[r2SCAN] GeIn (space group Pm3̄m): density of states within about 0.2 eV of the Fermi level = 0.484 states/eV per atom, mean Fermi velocity = 12.74 10⁵ m/s
[PBE] Ru3Co2Ni3 (space group P-4m2): density of states within about 0.2 eV of the Fermi level = 1.479 states/eV per atom, spin polarisation near the Fermi level = -20.90 %, largest spin moment on one atom = 1.249 μB
[LAK] Co₃NiCu₃Hg (space group P6̄m2), on the lattice of Co3NiCu3Zn: density of states within about 0.2 eV of the Fermi level = 0.624 states/eV per atom, spin polarisation near the Fermi level = -49.71 %, largest spin moment on one atom = 1.875 μB
[PBEsol] LiInCo₂O₄ (space group C2/m), on the lattice of LiAgCo2O4: density of states within about 0.2 eV of the Fermi level = 0.472 states/eV per atom, spin polarisation near the Fermi level = -99.92 %, largest spin moment on one atom = 2.512 μB